Formula	Space group	Case	Theory	Result	measured
rhombohedral HfTiCN	No. 160	-	r2SCAN+DMFT at 600 K with no U on the anions	DMFT optical conductivity integrated up to 0.5 eV, normalized to the band-structure value 99 %; light transmittance τ_v (metal film, thickness 10 nm, DMFT) 60 %; flat-surface solar absorptivity calculated by DMFT 45.9 %; optical absorption coefficient α at λ = 5000 nm (DMFT) 59.9 per μm; reflectivity at 5000 nm (DMFT) 97 %; energy gap of the paramagnetic phase in the DMFT optical-response calculation 0.0 eV	-
monoclinic NaBaSbSe3	No. 14	-	r2SCANh	computed band-gap energy 2.38 eV	-
monoclinic CsAsCl4	No. 4	-	r2SCAN+rVV10	E_form -1.39 eV atom⁻¹	-
orthorhombic WO3 (tungstia)	No. 57	-	HSE06	computed band-gap energy 2.70 eV	WO3 (P21/c): band gap 2.7 eV (indirect)
cubic Rh3CdB (rhodium cadmium boride)	No. 221	(111) facet	r2SCAN	surface energy σ 1.90 J/m²	-
tetragonal Ti5In2Sb (titanium indium antimonide)	No. 139	-	r2SCAN	width of the hyperbolic energy window 0.00 eV; chroma C* 5; CIELAB lightness 78; CIELAB a* 3; color coordinate b* 4; smallest principal value of ħω_p 1.75 eV	-
orthorhombic SrH2Cl4	No. 43	-	r2SCAN	net magnetization 0.00 μB per atom	-
orthorhombic KBa3Bi4O12 (potassium barium bismuth oxide)	No. 25	-	r2SCAN, with independent particles	film extinction coefficient at 365 nm 0.52; film RI at 365 nm 1.92	-
Sc2Ni2Tl	Cmmm	-	r2SCAN	volume per atom 17.6 Å3/atom	-
monoclinic V8O (vanadium oxide)	No. 12	-	r2SCAN+rVV10	net magnetization 0.00 μB per atom	-
tetragonal KAg2PS4	No. 121	-	r2SCAN+rVV10	maximum phonon frequency ω_max at the Gamma point (no NAC) 531 cm^-1; ν (strongest IR line) 531 cm^-1; strongest IR peak intensity normalized to the sum of all IR intensities 46 %; I_IR of the most intense line 998 km/mol per formula unit; volume-normalized sum of all IR mode intensities 12.39 km/mol per Å³	-
antiperovskite lithium oxide bromide	-	temperature: 300	Boltzmann equation in PBEsol	isotropic average of κ_ph at room temperature from the Peierls-Boltzmann equation at the PBEsol level 5.09 W/m-K; smallest eigenvalue of κ_lat (PBEsol, phonon BTE, T = 300 K) 5.09 W/m-K; κ_L,max/κ_L,min at room temperature from the PBEsol phonon BTE 1.00; mean relative phonon linewidth at room temperature (BTE, PBEsol) 4.10 %; fraction of lattice thermal conductivity due to wave-like tunneling at room temperature from the Boltzmann transport equation with PBEsol 7.00 %	-
trigonal Ni3Be2Si (nickel beryllium silicide)	No. 164	(10-10) facet, nonmagnetic calculation	r2SCAN+rVV10	surface energy σ 2.39 J/m²	-
TiTaSbO6	P-1	-	r2SCAN	E_form -2.72 eV atom⁻¹	-
monoclinic Zn(N3)2 (zinc diazide)	No. 5	-	HSE06	computed band-gap energy 4.98 eV	-
hexagonal Ba4Nb2O9 (barium niobium oxide)	No. 176	-	r2SCAN	volume per atom 17.7 Å3/atom	-